DFT results

We ran PBEsol on HSE06 geometries on C on N's site next to interstitial O in beta-Si3N4 (space group P63/m) (charge 0, spin 1/2, on the N site with 3 Si at a mean 1.74 Å, about Cs symmetry, nucleus: N with 3 Si at 1.72 to 1.75 Å, 2.61 Å from the atom with the most spin, mean of 2 alike) and found that its a$_{iso}$(¹⁴N) is -0.60 MHz, its ¹⁴N dipolar HFCC A$_{dip}$ (A∥ = A$_{iso}$ + 2A_dip) is 0.52 MHz, its C$_Q$(¹⁴N) is -2.36 MHz and its Voronoi atomic spin population ρ is 0.009 electrons.